DFT results

unimolecular rate theory on ωB97M(2)//PBE0-D3(BJ) predicts that gaseous Rh(Me-amd)(CO)2 (10 Pa in 100 Pa of N2, Me-amd: N,N'-dimethylacetamidinate) (remark: the same calculation in ωB97M-V missed its lab check on main-group rates) has a decadic logarithm of the maximum total rate coefficient for single-step unimolecular decomposition in s⁻¹ at 300 °C of -1.8 and a decadic logarithm of the maximum total rate coefficient for single-step unimolecular decomposition in s⁻¹ at 400 °C of 1.2.